Pb4CdTe5 [I4/mmm] / MACE-MPA-0 (machine-learned potential) / elastic constant C44: 12.35 GPa / Poisson's ratio (Hill average): 0.284 / longitudinal speed of sound in a polycrystal: 2.876 km/s / transverse speed of sound in a polycrystal: 1.579 km/s / elastic Debye temperature: 161.5 K
trigonal RbKPdC$_2$ [P3m1, #156] / DFT-HSE06 / formation energy: -0.05 eV/atom
YSc2InN4 [P4mm], +0.75% biaxial strain in the (001) plane / DFT-r2SCAN / theoretical smallest direct gap: 0.816 eV
Sn6TeSe3 [Amm2] / rVV10 / formation energy: -0.17 eV/atom
hexagonal SrLi$_2$Al$_3$ [P6/mmm, #191] / DFT-r2SCAN / density: 2.466 g/cm³ / mean distance to the nearest neighbour: 2.857 Å / lattice constant a: 5.594 Å / lattice constant c: 4.532 Å / mean distance from the Li site to its 6 nearest neighbours: 2.783 Å
ScCd3AlO6 [R3m], at 8 GPa / GW (G0W0@PBEsol) / theoretical band gap: 1.87 eV
BaIn2S2Se2 [Cccm] / DFT-r2SCAN / density: 4.601 g/cm³ / mean distance to the nearest neighbour: 2.624 Å / lattice constant a: 6.710 Å / lattice constant b: 11.28 Å / lattice constant c: 11.23 Å / mean distance from the In site to its 4 nearest neighbours: 2.555 Å
tetragonal AgNi$_2$Sn [P4/mmm, #123] / PET-OMat-S (machine-learned potential) / elastic constant C44: 70.03 GPa / Poisson's ratio (Hill average): 0.355 / longitudinal speed of sound in a polycrystal: 4.401 km/s / transverse speed of sound in a polycrystal: 2.087 km/s / elastic Debye temperature: 284.8 K
hexagonal YMg$_5$ [P6/mmm, #191] / r2SCAN+SOC / density of states within about 0.2 eV of the Fermi level: 0.520 states/eV per atom
Li2ZnGeTe4 [I-4] / PET-OMat-S (machine-learned potential) (remark: without LO-TO splitting) / highest zone-center phonon frequency: 319 cm-1
tetragonal AlB$_3$N$_4$ [P$\bar{4}$m2, #115], under uniaxial strain of -1.5% in the [110] direction / evGW0@r2SCAN / theoretical smallest direct gap: 5.228 eV
orthorhombic In$_2$GaSbAs$_2$ [Imm2, #44] / r2SCAN0 / theoretical band gap: 1.20 eV